First-principles data

monoclinic RuCo₅Al₆ (C2/m), iridium on the cobalt site (site 1 of 3), substituted fraction x = 1/15 by HSE -> density of states within about 0.4 eV of the Fermi level 0.133 states/eV per atom
tetragonal VNi (P4/nmm), gold on the nickel site, substituted fraction x = 1/16 by rMS-RPBEl (remark: doubtful: it includes the strain energy of another functional's geometry) -> substitution energy 0.50 eV
Ni₅GaSe₂, neutral vacant selenium site in a sheet, 32-atom cell, chemical potentials of the pure elements by HSE (remark: doubtful: it includes the strain energy of another functional's geometry) -> formation energy 2.83 eV
monoclinic HfTiSe₃Te (P2₁/m), tantalum on the titanium site, substituted fraction x = 1/4 by r2SCAN+D3(BJ) -> lattice constant a 6.408 Å, lattice constant b 3.690 Å, lattice constant c 12.68 Å, mean distance from the doped site to its 6 nearest neighbours 2.604 Å, change in volume per atom 0.201 %
tetragonal BaMgPF (P4/nmm) by GGA-PBEsol -> calculated smallest direct gap 1.681 eV
orthorhombic ordered Ta₀.₈₁₂₅Nb₀.₁₈₇₅ (Amm2), neutral vacant tantalum site (site 2 of 7), supercell of 32 atoms by GGA-PBEsol (remark: doubtful) -> density of states within about 0.4 eV of the Fermi level 1.218 states/eV per atom
cubic Zr₄Co₃NiBi₄ (P4̄3m) by HSE -> formation energy -0.40 eV/atom
triclinic V₃S₅ (P1̄), hafnium on the vanadium site (site 2 of 4), substituted fraction x = 1/12 by GGA-PBEsol -> substitution energy -1.20 eV
rhombohedral Mo₂GaC (R3m), (112̄0) face, 6.0 Å thick by GGA-PBEsol -> density of states within about 0.2 eV of the Fermi level 0.865 states/eV per atom
tetragonal ordered Hf₀.₆Ti₀.₄N (I4/mmm), (110) face, 8.8 Å thick by HSE -> work function 1.93 eV
monoclinic Pb₆SSe₅ (C2/m) by HSE -> mean distance from Se to its 6 nearest neighbours 3.078 Å
monoclinic HfZr₂TiS₄O₄ (C2) by GGA-PBEsol -> hole mass (harmonic mean over directions) 0.329 m_e